First-principles data

(OH + H)/Si(100)-(2×1) (one pair per dimer, all OH on one side of the row), surface Si atom (bonded to H and 3 Si; 2.9 Å below the adsorbate-free surface's top heavy atom) beside reacted H2O2 (split into 2 × OH (on Si)), θ = 0.85 nm⁻² by r2SCAN ΔSCF on r2SCAN+rVV10 geometries (remark: other products may be lower) -> Si 2p3/2 XPS peak position on a binding-energy scale zeroed at the adsorbate-free surface's vacuum level and calibrated with one measured line 103.45 eV, silicon 2p3/2 core-electron binding energy shift (ΔCEBE) from the same level in the substrate -0.12 eV, initial-state contribution to the Si 2p3/2 core-level shift relative to the substrate peak -0.40 eV, final-state (screening) contribution to the Si 2p3/2 binding energy shift from the substrate line 0.28 eV
dried a-SiO2 with strained, exposed Si atoms and 1.4 free OH groups per nm², surface Si atom (bonded to 3 O, and to C of the adsorbate; 1.4 Å below the adsorbate-free surface's top heavy atom) beside reacted AlMe3 (split into C2H6Al (on O) and CH3 (on Si)), θ = 0.69 nm⁻² by HSE06 ΔSCF on r2SCAN+rVV10 geometries (remark: its lab check passed, but had no case like this; one small patch, and a learned potential made the glass; the surface is metastable, as it has a lower form; other products may be lower) -> Si 2p3/2 XPS peak position on a binding-energy scale zeroed at the adsorbate-free surface's vacuum level and calibrated with one measured line 108.72 eV, silicon 2p3/2 core-electron binding energy shift (ΔCEBE) from the same level in the substrate -0.13 eV